DFT-r2SCAN run on tetragonal BeAg₂SnTe₄ (space group I4̄2m, #121), (100) surface plane, 15.1 Å slab finished: ionization potential (IP) = 5.0 eV
r2SCAN+rVV10 run on monoclinic GeBiSbTe₄ (space group Pm, #6), two-dimensional crystal, number of layers: 2 (remark: doubtful) finished: ionization potential (IP) = 5.3 eV
DFT-PBEsol run on rhombohedral HgIn₄As₄Se (space group R3m, #160), (112̄0) surface plane, 4.3 Å slab finished: ionization potential (IP) = 5.2 eV
DFT-HSE06 run on AlSiTe (space group R-3m), sheet, 1 layer finished: ionization potential (IP) = 5.3 eV
DFT-r2SCAN run on orthorhombic BaSrZnP₂ (space group Cmc2₁, #36), (010) surface plane, 8.3 Å slab finished: ionization potential (IP) = 2.2 eV
DFT-r2SCAN run on cubic Cs₂CeI₆ (space group Fm3̄m, #225), (111) surface plane, 13.6 Å slab finished: ionization potential (IP) = 6.0 eV
AM05 run on orthorhombic Ba₂Pt₃ (space group Cmce, #64), (110) surface plane, 4.9 Å slab finished: ionization potential (IP) = 2.4 eV
DFT-PBEsol run on triclinic Au₅BiS₄ (space group P1̄, #2), (100) surface plane, 8.1 Å slab finished: ionization potential (IP) = 5.3 eV
DFT-r2SCAN run on orthorhombic LaNbO₄ (space group Cmc2₁, #36), (110) surface plane, 7.6 Å slab finished: ionization potential (IP) = 6.0 eV
HISS run on Ta₂W₂MoS₁₀, two-dimensional crystal finished: ionization potential (IP) = 6.3 eV
DFT-HSE06 run on orthorhombic ordered Rb₀.₅K₀.₅C (space group Pnma, #62), (010) surface plane, 8.6 Å slab finished: ionization potential (IP) = 4.3 eV
HISS run on tetragonal Sr₂AlBiO₆ (space group I4/m, #87), (100) surface plane, 8.3 Å slab finished: ionization potential (IP) = 7.2 eV
DFT-PBEsol run on CdMn₂Br₆, two-dimensional crystal finished: ionization potential (IP) = 5.9 eV
DFT-HSE06 run on hexagonal Fr₃OI (space group P6₃/mmc, #194), (101̄0) surface plane, 7.0 Å slab finished: ionization potential (IP) = 3.9 eV
DFT (LDA) run on orthorhombic CuInS₂ (space group Pna2₁, #33), (010) surface plane, 3.9 Å slab finished: ionization potential (IP) = 5.5 eV [observed: CuInS2 (I-42d): ionisation energy = 5.05 eV]
HSE12s run on MgSnFeF6 (space group C2), (100) surface, 7.9 Å film finished: ionization potential (IP) = 6.4 eV
DFT-PBEsol run on monoclinic BaN₃Cl (space group P2₁/m, #11), (010) surface plane, 8.9 Å slab finished: ionization potential (IP) = 5.7 eV
r2SCAN+rVV10 run on La4N2O3 (space group C2/m), (010) surface, 7.3 Å film finished: ionization potential (IP) = 3.1 eV
HSEsol run on monoclinic ordered GeSe₀.₂₅Te₀.₇₅ (space group P2/c, #13), (110) surface plane, 10.4 Å slab (remark: doubtful: the cells may differ in a second way, such as a distortion that only some of them made, so their differences needn't come from the stated change) finished: ionization potential (IP) = 4.8 eV
DFT-r2SCAN run on tetragonal ordered Cs₀.₈K₀.₂Au (space group P4/mmm, #123), (110) surface plane, 5.9 Å slab finished: ionization potential (IP) = 3.4 eV
BLYP run on monoclinic Mg₂AgInSe₄ (space group Cm, #8), (010) surface plane, 8.5 Å slab finished: ionization potential (IP) = 5.2 eV
DFT-r2SCAN run on monoclinic SrBiBS₄ (space group C2/m, #12), (110) surface plane, 11.2 Å slab finished: ionization potential (IP) = 5.6 eV
r2SCAN+rVV10 run on monoclinic Lu₂Si₂O₇ (space group P2₁/c, #14), (010) surface plane, 10.6 Å slab finished: ionization potential (IP) = 7.0 eV
vdW-DF3-opt2 run on monoclinic HfSSe (space group Cm, #8), two-dimensional crystal, number of layers: 2 finished: ionization potential (IP) = 6.0 eV
DFT-HSE06 run on rhombohedral Ti₂Fe₃Sb₂ (space group R3m, #160), (112̄0) surface plane, 4.2 Å slab finished: ionization potential (IP) = 4.4 eV
r2SCAN+D3(BJ) run on orthorhombic At (space group Cmce, #64), two-dimensional crystal, number of layers: 2 finished: ionization potential (IP) = 5.9 eV
DFT-HSE06 run on rhombohedral CdSnO₃ (space group R3c, #161), (112̄0) surface plane, 5.5 Å slab finished: ionization potential (IP) = 7.0 eV
DFT-PBEsol run on cubic Mg₆Si₂N (space group Fm3̄m, #225), (111) surface plane, 9.8 Å slab finished: ionization potential (IP) = 4.0 eV
DFT-r2SCAN run on cubic AcOH (space group F4̄3m, #216), (110) surface plane, 6.2 Å slab finished: ionization potential (IP) = 4.2 eV
HSE12s run on orthorhombic CdHg₄STe₄ (space group Imm2, #44), (100) surface plane, 9.0 Å slab finished: ionization potential (IP) = 5.6 eV
r2SCAN+D3(BJ)-ATM run on WMo₃Se₄Te₄, neutral point defect Mo_Se (site 3 of 4) in a sheet, 72-atom simulation cell (remark: doubtful: the cell isn't fully relaxed) finished: ionization potential (IP) = 4.8 eV
r2SCAN+rVV10 run on hexagonal Zr₂N₂Se (space group P6₃/mmc, #194), (101̄1) surface plane, 9.2 Å slab finished: ionization potential (IP) = 5.9 eV